Simulation summary

Task: estimate the transition-state theory on r2SCAN+rVV10 result for the reaction O-Sn(NMe2)3* + H2O → O-Sn(NMe2)2(OH)* + HNMe2 (co-reactant's ligand exchange; following O-H* + Sn(NMe2)4 → O-Sn(NMe2)3* + HNMe2; the grafted Sn is bonded to one O of the surface) on α-cristobalite SiO2(101) with 4.9 single silanols per nm² (1.63 nm² cell) (remark: this method missed its lab check on barriers; a barrierless path may exist; a lower path may exist; the products lie above the transition state).
Answer: log10 of the rate constant of crossing the barrier in s⁻¹ (from the adsorbed state, 100 °C) 10.5, log10 of the rate constant of crossing the barrier in s⁻¹ (from the adsorbed state, 200 °C) 10.7, log10 of the rate constant of crossing the barrier in s⁻¹ (from the adsorbed state, 300 °C) 10.9 and log10 of the rate constant of crossing the barrier in s⁻¹ (from the adsorbed state, 400 °C) 11.0

Task: estimate the transition-state theory on ωB97M-V//r2SCAN+rVV10 result for the reaction H* + H* → H2(g) (recombinative desorption) with one atom from each of two neighbouring top atoms that aren't dimerised (SiH-H and SiH-H) on H-covered Ge(001)-2×1, with its top layer of Si (2.56 nm² cell) (remark: r2SCAN+rVV10 missed its lab check on barriers; a lower path may exist).
Answer: log10 of the rate constant of crossing the barrier in s⁻¹ (300 °C) -11.7, log10 of the rate constant of crossing the barrier in s⁻¹ (400 °C) -7.6 and log10 of the rate constant of crossing the barrier in s⁻¹ (500 °C) -4.6

Task: estimate the transition-state theory on HSE06-D3(BJ)//r2SCAN+rVV10 result for the reaction GeH3SiH3(g) → GeH3* + SiH3* (dissociative adsorption) at two bonded surface atoms (bare Si and bare Si) on otherwise passivated Si(110):H surface (1.25 nm² cell) (remark: r2SCAN+rVV10 missed its lab check on barriers; a lower path may exist).
Answer: log10 of the rate constant of crossing the barrier in s⁻¹ (from the adsorbed state, 800 °C) 9.2 and log10 of the rate constant of crossing the barrier in s⁻¹ (from the adsorbed state, 1000 °C) 9.7

Task: estimate the transition-state theory on RPBE//r2SCAN+rVV10 result for the reaction BH2* → BH* + H* (decomposition of an adsorbed fragment; the group's H moves to a surface Si atom that is three or more bonds from its site, and its B atom bonds to a surface Si atom that is two bonds from its site) at the two atoms of one dimer (Si-BH2 and Si-H) on otherwise clean Si(001)-(2×1) with one subsurface P atom directly below the reaction site (2.36 nm² cell) (remark: r2SCAN+rVV10 missed its lab check on barriers; its electronic state is in doubt; the surface rearranged as it relaxed).
Answer: log10 of the rate constant of crossing the barrier in s⁻¹ (400 °C) 4.3, log10 of the rate constant of crossing the barrier in s⁻¹ (600 °C) 6.3, log10 of the rate constant of crossing the barrier in s⁻¹ (800 °C) 7.6 and log10 of the rate constant of crossing the barrier in s⁻¹ (1000 °C) 8.4

Q: What does transition-state theory on rev-vdW-DF2//r2SCAN+rVV10 give for the ligand transfer F* + Hacac → acac* + HF, which hands acac to a top Al atom (originally bonded to 2 O and 2 F) on fluorinated α-Al2O3(0001) with 10.2 F/nm² (1.37 nm² cell) (remark: r2SCAN+rVV10 missed its lab check on barriers; the starting site has a lower form)?
A: The log10 of the rate constant of crossing the barrier in s⁻¹ (from the adsorbed state, 150 °C) is 5.2, the log10 of the rate constant of crossing the barrier in s⁻¹ (from the adsorbed state, 250 °C) is 6.6 and the log10 of the rate constant of crossing the barrier in s⁻¹ (from the adsorbed state, 350 °C) is 7.5.

Q: What does transition-state theory on HSE06-D3(BJ)//r2SCAN+rVV10 give for the reaction N-H* + N-AlCl2* → (N)2AlCl* + HCl (later ligand exchange; following N-H* + AlCl3 → N-AlCl2* + HCl; the grafted Al is bonded to one N and two NH2 of the surface) on AlN(10-10) fully covered by NH2 on the top Al sites and H on the top N sites, one per site (0.93 nm² cell) (remark: r2SCAN+rVV10 missed its lab check on barriers; may be largely strain; other bonds change too; the products lie above the transition state; the saddle may be that of another motion)?
A: The log10 of the rate constant of crossing the barrier in s⁻¹ (100 °C) is -13.1, the log10 of the rate constant of crossing the barrier in s⁻¹ (200 °C) is -7.5, the log10 of the rate constant of crossing the barrier in s⁻¹ (300 °C) is -3.8 and the log10 of the rate constant of crossing the barrier in s⁻¹ (400 °C) is -1.3.

Q: What does transition-state theory on HSE06-D3(BJ)//r2SCAN+rVV10 give for the ligand transfer F* + Si(CH3)4 → CH3* + SiF(CH3)3, which hands CH3 to the added Al atom (originally bonded to 5 F) on α-AlF3(01-12) decorated with a single added AlF3 unit (1.92 nm² cell) (remark: r2SCAN+rVV10 missed its lab check on barriers; a higher saddle may lie on the way; the barrier may be largely the molecule's release from another site)?
A: The log10 of the rate constant of crossing the barrier in s⁻¹ (from the adsorbed state, 150 °C) is -4.8, the log10 of the rate constant of crossing the barrier in s⁻¹ (from the adsorbed state, 250 °C) is -1.3 and the log10 of the rate constant of crossing the barrier in s⁻¹ (from the adsorbed state, 350 °C) is 1.1.

Task: estimate the transition-state theory on RPBE//r2SCAN+rVV10 result for the reaction H* + H* → H2(g) (recombinative desorption) at two bonded surface atoms (Ga-H and As-H) on otherwise clean GaAs(111)A-2×2 (1.66 nm² cell) (remark: r2SCAN+rVV10 missed its lab check on barriers; a higher saddle may lie on the way).
Answer: log10 of the rate constant of crossing the barrier in s⁻¹ (400 °C) 4.5, log10 of the rate constant of crossing the barrier in s⁻¹ (550 °C) 6.1 and log10 of the rate constant of crossing the barrier in s⁻¹ (700 °C) 7.2